Formula, Symmetry, System, Method, Remark, Result
L12 Mn3Ge, -, -, r2SCAN meta-GGA, without LO-TO splitting, ω_max(Γ) 263 cm⁻¹
LaCaNiCu, Amm2, -, r2SCAN meta-GGA, -, ΔHf -0.16 eV per atom
IrCuAl2, Fm-3m, -, optB88-vdW, -, ΔHf -0.58 eV per atom
ZnCdSn3O8, Cm, +1.5% uniaxial strain along [010], HLE16, -, average ε∞ 3.454; static refractive index n(0) averaged over directions 1.859
ordered In0.2Al0.8P, R3m, at 3 GPa, HSE06 hybrid DFT, without LO-TO splitting, ω_max(Γ) 497 cm⁻¹
SrZn2Y, Fm-3m, -, r2SCAN meta-GGA, -, ΔHf -0.20 eV per atom
Cd2STe, P3m1, -, PBE0, -, calculated band gap 1.57 eV
AgCu2PTe4, I-42m, -, r2SCAN meta-GGA, -, ΔHf -0.04 eV per atom